DFT results

When Fr2AgGaF6 (space group Fm-3m) is calculated with r²SCAN+D3(BJ)-ATM, the mean electron mass is 0.42 m_e. When Al2GaBAs4 (space group Pmm2) is calculated with DFT-PBEsol, the mean electron mass is 0.20 m_e. When cubic NaYOsH₆ (space group F4̄3m) is calculated with r²SCAN+rVV10+SOC, the mean electron mass is 0.69 m_e. We ran DFT (r2SCAN) on KBiF4 (space group P4/mmm) and found that its mean electron mass is 0.54 m_e. We ran GFN1-xTB (tight binding) on monoclinic Ag₂PbI₄ (space group C2/m) (remark: doubtful: it relaxed to a cell whose proportions differ from the given one's by over 8%) and found that its mean electron mass is 0.46 m_e. When AlGeTe3 (space group P-31m) is calculated with r²SCAN+rVV10+SOC (remark: doubtful), the mean electron mass is 0.44 m_e. We ran DFT-PBEsol on SrInSiH (space group P3m1) and found that its mean electron mass is 0.26 m_e. We ran DFT-PBEsol on hexagonal CsScO₂ (space group P6₃/mmc) and found that its mean electron mass is 0.44 m_e.